Simulation summary

amorphous Ru37Ta37N26 with one Ru atom replaced by Ga, unweighted average over sites | PBEsol on r2SCAN geometries (remark: not checked against measurements; a learned potential made the glass; some hops end in hardly any well; only 1 site gave a value; sites were chosen for an easy hop of the host's atom) | barrier to hop into a neighbouring Ru vacancy 0.81 eV
Sn on Ru's site in amorphous Ru80P20, mean over sites | PBEsol on r2SCAN geometries (remark: not checked against measurements; a learned potential made the glass; some hops end in hardly any well; only 2 sites gave a value; sites were chosen for an easy hop of the host's atom) | barrier to hop into a neighbouring Ru vacancy 0.47 eV